At the r²SCAN level, LiY2CuGe2 (#187) shows a density of 5.61 g/cm³, a formation energy with respect to competing phases of 22 meV/atom, a cohesive energy of 4.35 eV atom⁻¹ and a total density of states (TDOS) at E_F of 0.15 per eV per atom.
According to r2SCAN+U, LiCa3VO5 (#5) has a volume per atom of 12.2 Å³/atom.
At the r2SCAN+U level, Sr3MgCoO6 (#167) shows a maximum local magnetic moment of 1.06 Bohr magnetons, a μ_0M of 0.00 T and an energetic preference for ferromagnetism over the lowest-lying alternative ordering of -1 meV per magnetic atom.
According to r2SCAN+rVV10, Cs2NiGeCl6 (Fm-3m) has a heat of formation of -1.60 eV atom⁻¹.
At the r²SCAN level, LuMn4GeP (Pmn21) shows a volume per atom of 15.2 Å³/atom.
According to r2SCAN+rVV10, KNa2P (#194) has a volume per atom of 27.5 Å³/atom.
According to r2SCAN+U, Na5Ni3F18 (#5) has a density of 3.07 g/cm³ and a formation energy with respect to competing phases of 30 meV/atom.
According to r2SCAN+D4, IrSeBr (P21/m) has a density of 8.47 g/cm³ and a formation energy with respect to competing phases of 42 meV/atom.
At the r2SCAN+U+rVV10 level, Rb3CoCl5 (P2221) shows a density of 3.22 g/cm³ and a formation energy with respect to competing phases of 63 meV/atom.
At the r2SCANh level, Na2CdGeO4 (#121) shows a heat of formation of -1.74 eV atom⁻¹.
According to r²SCAN, BaPtF4 (I4/mcm) has a volume per atom of 17.6 Å³/atom.
At the r2SCAN+rVV10 level, AgPbSF (#67) shows a heat of formation of -1.17 eV atom⁻¹.
According to PBE, Ni5Pt4Al7 (#215) has a magnetic moment of 0.00 Bohr magnetons per atom.
According to PBE, titanite-type CaSi2O5 (C2/c) has a calculated E_g^dir of 5.00 eV.
According to r2SCAN+U, copper(II) metavanadate (#2) has a volume per atom of 12.3 Å³/atom.
According to HSEsol, ordered GeSe0.5S0.5 (#26) has a magnetic moment of 0.00 Bohr magnetons per atom.
At the r²SCAN level, CuMn2O4 (Imma) shows a density of 5.32 g/cm³, a formation energy with respect to competing phases of 58 meV/atom and a cohesive energy of 4.77 eV atom⁻¹. In experiments on CuMn2O4 (Fd-3m), the density is 5270 kg/m³, or 5.27 g/cm³.
According to PBEsol+DMFT at 600 K with a fixed double counting, paramagnetic, Sr2Ni3 (#164) (double counting: fixed, kelvin: 600) has a calculated paramagnetic-phase band gap from dynamical mean-field theory of 0.0 eV, a DMFT quasiparticle mass enhancement m*/m_b of 1.5, a DMFT Sommerfeld coefficient C_el/T per formula unit of 13.3 mJ/(mol K²), a largest long-lived local moment along one axis in paramagnetic DMFT of 0.1 Bohr magnetons and a max. local √⟨m_z²⟩ (DMFT) of 0.98 Bohr magnetons.
At the PBE level, Rb3NaSn4 (Cmcm) shows a density of 3.79 g/cm³ and a cohesive energy of 2.29 eV atom⁻¹.
According to optB86b-vdW, Pt2Te3 (#11) has a density of 10.30 g/cm³, a formation energy with respect to competing phases of 123 meV/atom and a total density of states (TDOS) at E_F of 0.57 per eV per atom.
At the r²SCAN level, MnCo2 (#123) shows a density of 8.20 g/cm³, a formation energy with respect to competing phases of 25 meV/atom, a cohesive energy of 4.35 eV atom⁻¹ and a total density of states (TDOS) at E_F of 0.45 per eV per atom.
At the r2SCAN+D4 level, P3N3Br8 (#8) shows a volume per atom of 29.0 Å³/atom.
At the r2SCAN+U, with Eu³⁺ and U = 5 eV level, europium oxysulfate (#15) (U: 5, valence: 3) shows an E_g (r2SCAN+U, 4f electrons included) of 1.90 eV.
At the r²SCAN level, CeOF2 (#14) (spin-unpolarized) shows a calculated VBM–CBM gap of 1.77 eV.